Simulation summary

According to r2SCAN with HSE06 band edges, antisite In on the Cu sublattice in BCu2InSe4 (I-4) (Wyckoff 2c, x = 0, y = 0.5, z = 0.25, in the chemical potential limit that most favors the defect) has a defect formation enthalpy with the Fermi energy at midgap of 2.21 eV.
According to r2SCAN, O7P2Pt (001) (P21/c) (outermost layer half a layer of O, subsurface O, P, PO2, half a layer of O and O, from the bulk band edges) has an E_vac − E_VBM of 9.96 eV.
According to r2SCAN+rVV10, Ba3OSb4 (001) (P21/c) (outermost layer Ba, subsurface Ba and Sb, from the bulk band edges) has an E_vac − E_VBM of 2.60 eV.
At the r2SCAN+rVV10 level, Ag3PdBr8 (R-3m) shows a single-layer work function Φ of 6.32 eV, a net magnetic moment of the monolayer of 1 μB per formula unit, a vertical distance between the top and bottom atoms of a layer of 2.96 angstrom, a lattice strain on going from bulk to free-standing monolayer of 0.9 %, a center-to-center distance between adjacent layers in the bulk of 5.89 angstrom and a distance of closest approach between atoms of different layers of 3.66 angstrom.
According to r2SCAN with HSE06 band edges, F on O's site in MgZn2(AsO4)2 (P21/c) (site 4e at 0.28 0.64 0.46, in the growth that favours it most) has a defect formation enthalpy with the Fermi energy at midgap of 0.84 eV.
At the DD-RSH-CAM level, antisite Sb on the Ge sublattice in Ga4GeSb2Te (I-42m) shows an E(+/0) - E_VBM of 0.92 eV and an E_CBM - E(+/0) of 0.00 eV.
According to r2SCAN, the (100) surface of Ce4Tm11S22 (C2/m) (ending in S over Tm) has a work function Φ of 3.99 eV.
According to r2SCAN with HSE06 band edges, F on the O site in BiCa2O6V (Cmc21) (8b position, fractional coordinates 0.15, 0.5, 0.75) (remark: further charges may be stable) has an E(+/0) - E_VBM of 2.97 eV and an E_CBM - E(+/0) of 1.23 eV.
According to r2SCAN, a random substitutional alloy of As0.25Al1.75O3 (R-3c) has an average aluminum–oxygen nearest-neighbour (NN) separation of 1.93 angstrom and an average arsenic–oxygen nearest-neighbour (NN) separation of 2.14 angstrom.
At the HSE06 level, the (101) surface of scheelite-type HfSiO4 (I41/a) (ending in O over Si, O, O and HfO, from the bulk band edges) shows an E_vac − E_VBM of 9.30 eV.
At the r2SCAN+rVV10 level, double perovskite Cl6Cs2KTb (100) (outermost layer half a layer of Cs, subsurface Cl, from the bulk band edges) (remark: 4f levels left out) shows an E_vac − E_VBM of 6.49 eV.
At the r2SCAN level, a dilute Si dopant in AgMgY (P-62m) (remark: it replaces Ag) shows a ΔH_sol at saturation of -0.06 eV and a change in volume on solute incorporation of -6.9 Å³ per solute atom.
According to r2SCAN with HSE06 band edges, S on the N site in Ba4N4Ti (P-1) (on the 2i (0.08, 0.64, 0.14) site) has a number of unpaired electrons per defect of charge +1 of 0.00 and a number of unpaired electrons per defect of charge 0 of 1.
According to r2SCAN with HSE06 band edges, Cl on the O site in O6Sc3Y (Ia-3) (at the chemical potential limit most favorable to the defect) (remark: further charges may be stable) has a formation energy in the +1 charge state with the Fermi level at the valence band maximum of -2.19 eV.
At the r2SCAN level, the (001) surface of Cs3(HSeO4)(SeO4) (P21/m) (ending in O over Cs) shows an outward relaxation of surface O atoms relative to the slab center of 0.04 angstrom.
At the PBE0 level, C on O's site in hexagonal La2O3 (P-3m1) (remark: the host may rearrange around C_O(+4); the host may rearrange around C_O(+2)) shows an E(4+/2+) - E_VBM of 3.27 eV.
At the r2SCAN level, a small hole polaron in rhombohedral β-CCuNS (remark: no self-trapped carrier was found) shows a polaron self-trapping energy of 0.00 eV.
At the r2SCAN+rVV10 with HSE06 band edges level, antisite Cu on the La sublattice in CuLa3Se7Sn (P63) (remark: further charges may be stable) shows an E(-/2-) - E_VBM of 0.78 eV and an E_CBM - E(-/2-) of 1.40 eV.
According to r2SCAN, a dilute Co dopant in alpha-AlC2Ti3 (remark: it replaces Al) has a ΔH_sol at saturation of 1.76 eV, a change in volume on solute incorporation of -2.4 Å³ per solute atom and a magnetic moment m of the solute of 1.9 μB.
At the r2SCAN level, K6O5Pb2 (203) (P-1) (outermost layer PbO, subsurface K12Pb2O8, from the bulk band edges) shows an E_vac − E_VBM of 3.26 eV.
According to r2SCAN with HSE06 band edges, an O vacancy defect in LaO9V3 (P21/m) (2e site at (0.07, 0.25, 0.35), most favorable growth conditions for the defect) (remark: further charges may be stable) has a formation energy in the +2 charge state with the Fermi level at the valence band maximum of -3.31 eV, a formation energy in the +1 charge state with the Fermi level at the valence band maximum of -0.82 eV and a formation energy in the 0 charge state with the Fermi level at the valence band maximum of 2.75 eV.
At the r2SCAN level, Mg5Pd10Si16 (100) (F-43m) (outermost layer 2 Pd, subsurface 2 Mg) shows a work function Φ of 4.48 eV.
At the r2SCAN level, AuO4P (110) (C2/c) (outermost layer half a layer of Au, subsurface 2 O, from the bulk band edges) shows an electron affinity of 6.16 eV.
According to r2SCAN, bcc Mg (110) (outermost layer Mg, subsurface Mg) has an outward relaxation of surface Mg atoms relative to the slab center of 0.05 angstrom.
According to r2SCAN+rVV10 with HSE06 band edges, N on the Se site in Ba2BiInSe5 (Cmc21) (site at 0 0.04 0.63, multiplicity 4, Wyckoff letter a) (remark: further charges may be stable) has an emission linewidth at 300 K for electron capture by the 0 charge state of 0.35 eV.
According to r2SCAN with HSE06 band edges, interstitial H in Cu2In2Se3S (C2) has an E(+/0) - E_VBM of 0.87 eV and an E_CBM - E(+/0) of 0.01 eV.
At the r2SCAN level, a random substitutional alloy of SrRuAsO6 (P-31m) shows an average ruthenium–oxygen nearest-neighbour (NN) separation of 1.94 angstrom and an average arsenic–oxygen nearest-neighbour (NN) separation of 1.84 angstrom.
According to r2SCAN+rVV10 with HSE06 band edges, a W vacancy defect in 3R-S2W (R3m) (remark: further charges may be stable) has a number of unpaired electrons per defect of charge 0 of 0.00, a number of unpaired electrons per defect of charge -1 of 1, a number of unpaired electrons per defect of charge -2 of 0.00 and a number of unpaired electrons per defect of charge -3 of 1.
At the r2SCAN with HSE06 band edges level, Al vacancy in 2H-CuAlO2 (P63/mmc) (in the growth that favours it most) (remark: further charges may be stable) shows a formation energy in the -2 charge state with the Fermi level at the valence band maximum of 6.00 eV and a formation energy in the -3 charge state with the Fermi level at the valence band maximum of 7.33 eV.
At the r2SCAN with HSE06 band edges level, Si on As's site in SbO(AsO4) (P212121) (remark: further charges may be stable) shows an E(0/-) - E_VBM of 1.53 eV and an E_CBM - E(0/-) of 2.44 eV.
According to r2SCAN, CdCu2S3SeSn (20-1) (Cm) (outermost layer Cu2SeS, subsurface CdSnS2) has a work function Φ of 5.65 eV.
At the r2SCAN level, a dilute Ru dopant in α-Hf (remark: it replaces Hf) shows an enthalpy of solution from the pure element of 0.51 eV, a ΔH_sol at saturation of 2.24 eV and a change in volume on solute incorporation of -11.7 Å³ per solute atom.